First-principles data

Task: estimate the r2SCAN molecular dynamics result for the recoil ejection of F from the surface of HF-treated Si(111) (starting termination of one H per top Si, uptake of 5.2 HF per nm²) (single recoil event of 8.741 eV, outermost F knocked outward at 0° to the surface normal, 1 F-Si bond to the substrate, 1.15 nm² supercell at 0 K).
Answer: magnetic moment within the F's atomic spheres (at 5.89 fs) 0.00 μB, magnetic moment within the F's atomic spheres (at 12.63 fs) 0.00 μB, magnetic moment within the F's atomic spheres (at 20.68 fs) 0.00 μB, magnetic moment within the F's atomic spheres (at 29.68 fs) 0.36 μB, magnetic moment within the F's atomic spheres (at 41.68 fs) 0.49 μB and magnetic moment within the F's atomic spheres (at 55.18 fs) 0.55 μB